Simulation summary

When Al incorporated on the Si sublattice in tetragonal CdBeSi₂P₄ (space group No. 82) (Wyckoff site 2b, x = 0, y = 0, z = 0.5, growth conditions minimizing the defect formation energy) is calculated with r²SCAN with HSE06 band edges, the formation energy at the VBM for charge state 0 is 0.97 eV and the formation energy at the VBM for charge state -1 is 1.13 eV.
When the (010) surface of Y2MnCrO6 (space group P21/c) (ending in 2 O over Y, pattern: 2 of 2 that end so, from the bulk band edges) is calculated with HSE06 hybrid DFT, the EA is 3.4 eV.
When an electron trapped by its own lattice distortion in orthorhombic SnAg₂Se₂S (space group No. 36) is calculated with r²SCAN+rVV10 (remark: no self-trapped carrier was found), the self-trapping energy is 0.00 eV.
When monoclinic PdNaBr₄ (space group No. 14) is calculated with HSE06 hybrid DFT, the calculated monolayer band gap is 1.66 eV.
When an interstitial H atom in monoclinic K₂TeI₆ (potassium hexaiodotellurate(IV)) (space group No. 14) is calculated with DD-RSH-CAM, the (1+/0) defect level above the top of the valence band is 1.56 eV, the (1+/0) defect level below the bottom of the conduction band is 1.13 eV, the (0/1-) defect level above the top of the valence band is 1.83 eV and the (0/1-) defect level below the bottom of the conduction band is 0.86 eV.
We ran r2SCAN meta-GGA on the (114) facet of tetragonal Pd₇Fe (space group No. 139) (terminated by Pd7Fe over Pd7Fe) and found that its outward shift δz of outer Pd atoms with respect to mid-slab is -0.01 Å and its outward shift δz of outer Fe atoms with respect to mid-slab is -0.16 Å.
We ran r2SCAN meta-GGA on the (101̄0) facet of hexagonal Mn₂GeC (space group No. 194) (terminated by Ge (out of Mn₂Ge) over 2 Mn (out of Mn₂Ge) and 2 C) and found that its work function Φ is 4.3 eV.
We ran r²SCAN with HSE06 band edges on Sb incorporated on the Sn sublattice in tetragonal ordered MgSn₀.₅Si₀.₅P₂ (space group No. 82) and found that its number of unpaired electrons (q = +1) is 0.00, its number of unpaired electrons (q = 0) is 1 and its number of unpaired electrons (q = -1) is 0.00.